First-principles data

MgCd3SeTe3 (Pm) was studied in PET-OMAD-S+D3(BJ) (machine-learned potential), where its Voigt–Reuss–Hill shear modulus equals 11.93 GPa, its VRH Young's modulus equals 32.88 GPa, its max. Γ phonon freq. (computed cell) equals 285.6 1/cm, its mixing energy relative to Cd₄SeTe₃ and Mg₄SeTe₃ in the Amm2 structure equals 2.376 meV atom⁻¹, its Hill-averaged Poisson ratio equals 0.378 and its longitudinal acoustic velocity (polycrystalline average) equals 3.328 km/s.
Within MACE-MPA-0 (machine-learned potential), Ir₃Zn₇ (C2/m) is found to have a Voigt–Reuss–Hill shear modulus of 52.76 GPa, a VRH Young's modulus of 140.9 GPa, a Hill-averaged Poisson ratio of 0.336, a longitudinal acoustic velocity (polycrystalline average) of 4.185 km/s, a shear sound speed (polycrystalline) of 2.082 km/s and a Debye temperature from elastic constants of 287.8 K.
Within DFT (PBEsol), Sr₆HfO₈ (Fm3̄m) is found to have a Voigt–Reuss–Hill shear modulus of 58.78 GPa, a VRH Young's modulus of 145.8 GPa, an elastic modulus C11 of 176.7 GPa and an elastic modulus C12 of 51.92 GPa.
Within DFT (PBEsol), Zr₂Ni₂GaSb (I4̄2d) is found to have a Voigt–Reuss–Hill shear modulus of 80.08 GPa, a VRH Young's modulus of 201.6 GPa, an elastic modulus C11 of 257.8 GPa, an elastic modulus C12 of 81.13 GPa and an elastic modulus C13 of 80.38 GPa.
Within PET-OMAD-S (machine-learned potential), HfPdZn₄ (P4/mmm) is found to have a Voigt–Reuss–Hill shear modulus of 36.36 GPa, a VRH Young's modulus of 98.84 GPa, an elastic modulus C11 of 130.7 GPa, an elastic modulus C12 of 115.2 GPa, an elastic modulus C13 of 103.3 GPa and an elastic modulus C33 of 149.2 GPa.
Within PET-OMAD-S+D3(BJ) (machine-learned potential), RbKCl₂ (Fm3̄m) is found to have a Voigt–Reuss–Hill shear modulus of 14.20 GPa, a VRH Young's modulus of 35.73 GPa, an elastic modulus C11 of 51.82 GPa, an elastic modulus C12 of 10.97 GPa, an elastic modulus C44 of 11.10 GPa and a Hill-averaged Poisson ratio of 0.258. When K0.5Rb0.5Cl (alloy, rock salt, Fm-3m) is measured, the shear modulus is 8.34 GPa (300 K, Hill average from single-crystal constants, resonance) and the Poisson's ratio is 0.288 (300 K, Hill average from single-crystal constants, resonance).
Within EAM (force field), Pd₇Cu₂ (C2/m) is found to have a Voigt–Reuss–Hill shear modulus of 49.59 GPa, a VRH Young's modulus of 136.3 GPa, a Hill-averaged Poisson ratio of 0.374, a longitudinal acoustic velocity (polycrystalline average) of 4.661 km/s, a shear sound speed (polycrystalline) of 2.092 km/s and a Debye temperature from elastic constants of 290.1 K.
Within PET-OMat-S (machine-learned potential), Zr₃MoV₂Si₃ (Amm2) is found to have a Voigt–Reuss–Hill shear modulus of 80.57 GPa, a VRH Young's modulus of 206.1 GPa, a max. Γ phonon freq. (computed cell) of 415.5 1/cm, a Hill-averaged Poisson ratio of 0.279, a longitudinal acoustic velocity (polycrystalline average) of 6.528 km/s and a shear sound speed (polycrystalline) of 3.616 km/s.
Within Stillinger-Weber (force field), Cd₄ZnHgS₄Se₂ (Cm) is found to have a Voigt–Reuss–Hill shear modulus of 34.75 GPa, a VRH Young's modulus of 87.96 GPa, a max. Γ phonon freq. (computed cell) of 419.4 1/cm, a mixing energy relative to Cd₂HgS₂Se and Cd₂ZnS₂Se in the Cmc21 structure of 2.659 meV atom⁻¹, a Hill-averaged Poisson ratio of 0.266 and a longitudinal acoustic velocity (polycrystalline average) of 4.427 km/s.
Within PET-MAD-S 1.6 (machine-learned potential), Fr₈Pd₄SbAs₃ (Imm2) is found to have a Voigt–Reuss–Hill shear modulus of 6.21 GPa, a VRH Young's modulus of 17.02 GPa, a max. Γ phonon freq. (computed cell) of 245.4 1/cm, a mixing energy relative to Fr₂PdAs and Fr₂PdSb in the Amm2 structure of -1.945 meV atom⁻¹, a Hill-averaged Poisson ratio of 0.371 and a longitudinal acoustic velocity (polycrystalline average) of 2.064 km/s.
Within EAM (force field), FeMo₅Co (Amm2) is found to have a Voigt–Reuss–Hill shear modulus of 97.51 GPa, a VRH Young's modulus of 251.5 GPa, a max. Γ phonon freq. (computed cell) of 282.9 1/cm, a Hill-averaged Poisson ratio of 0.289, a longitudinal acoustic velocity (polycrystalline average) of 5.839 km/s and a shear sound speed (polycrystalline) of 3.178 km/s.
Within SevenNet-0 (machine-learned potential), La₂Ni₂Ag (P4/mbm) is found to have a Voigt–Reuss–Hill shear modulus of 14.14 GPa, a VRH Young's modulus of 39.91 GPa, an elastic modulus C11 of 94.69 GPa, an elastic modulus C12 of 66.05 GPa, an elastic modulus C13 of 64.63 GPa and an elastic modulus C33 of 94.07 GPa.